With r2SCAN with HSE06 band edges, we obtain for a Mg atom occupying a Cu lattice site in BiCuOSe in P4/nmm a transition level above valence band (+1/0) of 1.13 eV and a transition level below conduction band (+1/0) of 0.00 eV.

Calculations on the (011) surface of ZnScInS4 in Imma (ending in half a plane of In over Zn, from the bulk band edges) with DFT-HSE06 yield an electron affinity of 3.4 eV.